When O-site F in ZnAl10O16 (space group R3m) (Wyckoff position 9b at (0.17, 0.83, 0.76), most favourable chemical potential limit for the defect) is calculated with r²SCAN with HSE06 band edges (remark: further charges may be stable), the defect formation energy ΔH_D,q (q = +1, E_F = E_V) is -2.87 eV and the defect formation energy ΔH_D,q (q = -1, E_F = E_V) is 10.21 eV.